Simulation summary

Q: What does r2SCAN meta-GGA give for Li2ZrF6 (space group P-31m)?
A: The valence-band hole effective mass within the ab plane is 10 m0 and the hole effective mass along the c axis is 5.3 m0.

Q: What does r2SCAN meta-GGA give for Ti6WFe5 (space group Immm)?
A: The net magnetization is 0.26 μB/atom.

Q: What does r2SCAN+rVV10 shifted to the HSE06 gap give for UCs2Se2Br2 (space group I4/mmm)?
A: The theoretical absorption onset relative to the band gap is 0.12 eV, the direct absorption onset at α = 10 μm⁻¹ is 3.69 eV, the α_direct at λ = 589 nm is 1.7 per μm and the ideal solar cell efficiency for a 0.5 μm thick absorber with direct absorption only is 19.5 %.

Task: estimate the r2SCAN meta-GGA result for intermetallic MgPtZn (space group Imma).
Answer: zz component of the Mg electric-field-gradient tensor in its principal axis system 0.60 ×10²¹ V/m², Mg-site field-gradient asymmetry parameter 0.36, magnitude of e²qQ/h at the Mg site 2.87 MHz, highest-frequency Mg NQR line 0.840 MHz, zz component of the Zn electric-field-gradient tensor in its principal axis system -8.93 ×10²¹ V/m² and Zn-site field-gradient asymmetry parameter 0.93

Q: What does r2SCAN meta-GGA give for intermetallic Ba7Sr4Ca (space group C2/m)?
A: The Ba–Ca nearest-neighbor distance is 4.21 Å and the Ba–Sr nearest-neighbor distance is 4.22 Å.

Task: estimate the r2SCAN meta-GGA result for Rb2Sb2OF10 (space group P21/c).
Answer: electron occupation of the 4p subshell per rubidium atom 6.0, band center ε_4p − E_VBM of occupied Rb states -6.79 eV, electron occupation of the 5s subshell per antimony atom 0.6, band center ε_5s − E_VBM of occupied Sb states -7.45 eV, electron occupation of the 5p subshell per antimony atom 0.9 and band center ε_5p − E_VBM of occupied Sb states -4.20 eV

Q: What does r2SCAN+rVV10 give for TiAg2BaSe3S (space group P1)?
A: The effective mass of holes in a direction inclined at 16° to [011] is 0.31 m0, the effective mass of holes in a direction inclined at 12° to [11−1] is 0.52 m0 and the effective mass of holes in a direction inclined at 12° to [101] is 0.78 m0.

Task: estimate the r2SCAN meta-GGA result for the rubidium praseodymium plutonium oxide Rb2PrPuO6 (space group Fm-3m).
Answer: formation energy per atom -2.65 eV per atom

Q: What does r2SCAN meta-GGA give for intermetallic Mg2Ag5Au (space group Pbam)?
A: The zz component of the Mg electric-field-gradient tensor in its principal axis system is 0.19 ×10²¹ V/m², the Mg-site field-gradient asymmetry parameter is 0.22, the magnitude of e²qQ/h at the Mg site is 0.933 MHz and the highest-frequency Mg NQR line is 0.277 MHz.

Q: What does r2SCAN meta-GGA give for intermetallic Sr3Pt7Al2 (space group R-3m)?
A: The interband ε2 at 0.5 eV is 71, the interband ε2 at 0.75 eV is 59, the interband ε2 at 1 eV is 39, the interband ε2 at 1.25 eV is 42, the interband ε2 at 1.5 eV is 26 and the interband ε2 at 2 eV is 17.

Task: estimate the r2SCAN+rVV10 shifted to the HSE06 gap result for C9H8F7NSi (space group P-1).
Answer: direct absorption onset at α = 1 μm⁻¹ 4.06 eV, theoretical absorption onset relative to the band gap 0.18 eV, direct absorption onset at α = 10 μm⁻¹ 5.35 eV, α_direct at λ = 589 nm 0.00 per μm and ideal solar cell efficiency for a 0.5 μm thick absorber with direct absorption only 0.0 %

Task: estimate the r2SCAN meta-GGA result for intermetallic Ca6Ag3Zn (space group P21/m).
Answer: free-carrier plasma frequency 2.58 eV, Fermi velocity vF (rms) 3.42 ×10⁵ m/s, ρ·λ 28.1 ×10⁻¹⁶ Ω m², minimum unscreened plasma frequency 2.33 eV, highest plasma frequency ωp in any direction 2.82 eV and ρλ product along the best axis 23.8 ×10⁻¹⁶ Ω m²